Simulation summary

Q: What does r2SCAN meta-GGA give for zirconium incorporated on the niobium sublattice (ZrNb) in ferroelectric NbLiO3 (space group R3c)?
A: The Bader charge of the Zr atom in charge state +3 is 2.64 e and the Bader charge of the Zr atom in charge state -1 is 2.67 e.

Task: estimate the r²SCAN+rVV10 result for a top Zr atom (originally bonded to 6 F) carrying 1 acac (the surface has 1 F fewer) on β-ZrF4(-111) (1.80 nm² cell).
Answer: Bader charge on Zr 2.86 e, Σq_Bader over the ligands -0.54 e, displacement of the Zr atom toward the vacuum 0.12 Å, shortest bond length between the Zr atom and the surface 2.05 Å and number of remaining Zr–surface bonds 5

Task: estimate the r²SCAN+rVV10 result for a top Zr atom (originally bonded to already come out onto the surface, 6.4 Å from its site, and has 6 F) carrying 1 OCH3 (the surface has 1 F fewer) on surface-fluorinated monoclinic ZrO2(-111) (F coverage: 18.0 atoms/nm²) (after surface restructuring, in a cell of 1.33 nm²) (remark: includes a rearrangement of the surface; the surface has many rebuilt forms, and lower ones may exist; the surface is metastable, as it has a lower form).
Answer: Bader charge on Zr 2.79 e, Σq_Bader over the ligands -0.57 e, displacement of the Zr atom toward the vacuum -2.73 Å, shortest bond length between the Zr atom and the surface 2.04 Å and number of remaining Zr–surface bonds 6

Task: estimate the r2SCAN meta-GGA result for zirconium incorporated on the titanium sublattice (ZrTi) in cubic TiSrO3.
Answer: Bader charge of the Zr atom in charge state 0 2.62 e

Task: estimate the r2SCAN meta-GGA result for zirconium incorporated on the yttrium sublattice (ZrY) in rhombohedral YOF (space group R-3m) (remark: this charge state isn't settled; may be far off, from a poor partition).
Answer: Bader charge of the Zr atom in charge state -1 1.98 e and Bader charge of the Zr atom in charge state -3 1.92 e

Q: What does r2SCAN meta-GGA give for zirconium incorporated on the lanthanum sublattice (ZrLa) in A-La2O3?
A: The Bader charge of the Zr atom in charge state +1 is 2.62 e and the Bader charge of the Zr atom in charge state -1 is 1.97 e.

Task: estimate the r²SCAN+rVV10 result for a top Zr atom (originally bonded to 6 F) carrying 2 py (py = pyridine) on (100) face of β-ZrF4 (1.54 nm² slab cell) (remark: a state may be metastable).
Answer: Bader charge on Zr 2.85 e, Σq_Bader over the ligands 0.32 e, displacement of the Zr atom toward the vacuum -0.03 Å, shortest bond length between the Zr atom and the surface 2.06 Å and number of remaining Zr–surface bonds 6

Q: What does r²SCAN+rVV10 give for zirconium incorporated on the tungsten sublattice (ZrW) in 2H-WSe2 (space group P6_3/mmc)?
A: The Bader charge of the Zr atom in charge state -1 is 1.75 e and the Bader charge of the Zr atom in charge state -2 is 1.72 e.